Computed values

| crystal | theory | remark | segregation energy from its most stable site in bulk Rh (negative if bound) [eV] |
|---|---|---|---|
| N diffusion along the Σ5 (310)[001] symmetric tilt grain boundary in fcc Rh | RPBE | the same calculation in r2SCAN missed its lab check | -1.18 |